one Ca atom on free-standing monolayer 1H-TaS2 with one Ta vacancy by r2SCAN+rVV10 on rev-vdW-DF2 geometries (remark: not checked against measurements; leaving the opening costs more; noisy, as this method makes the sheet falsely magnetic) → energy barrier for passing through the monolayer from its lowest-energy site 1.14 eV